When an O atom (bonded to 1 In and 2 Ga at 1.83 to 2.24 Å) in amorphous InGaZnO4 (a-InGaZnO4) (defect-free, quenched sample 1) is calculated with LAK on r2SCAN geometries (remark: such values missed their lab check; a learned potential made the glass), the ¹⁷O quadrupole coupling C_Q (eQV_zz/h) is 5.16 MHz.